Task: estimate the PBEsol on HSE06 geometries result for N on O's site in alpha-quartz GeO2 (P3121) (charge +1, spin 1, about C1 symmetry, nucleus: Ge with 3 O at 1.71 to 1.73 Å and 1 N at 1.93 Å, 1.93 Å from the atom with the most spin) (remark: a lower, rearranged state exists).
Answer: ⁷³Ge NQCC (eQV_zz/h) -48.4 MHz and local spin population from Voronoi analysis -0.003 electrons